First-principles data

## B4 zinc oxide, nearest-neighbor Ag_Zn–F_O pair, charge +1, spin 1/2, about Cs symmetry, nucleus: Zn with 4 O at 1.96 to 1.98 Å, 3.53 Å from the atom with the most spin
HSE06 hybrid DFT results
remark: the isotropic part lacks core polarization
⁶⁷Zn Fermi contact parameter a: -4.81 MHz
⁶⁷Zn anisotropic hyperfine constant b (A∥ = a + 2b): 0.90 MHz

## NH2/GaN(0001), H on 3/4 of the outermost Ga atoms, coverage 0.95 per nm², reacted: NH3 (with H from the surface, on Ga)
RPBE-D3//r2SCAN+rVV10 results
remark: not checked against measurements; the slab has an unscreened polarization field; other products may be lower
reactive adsorption energy relative to the gas-phase molecule (negative = exothermic): -3.02 eV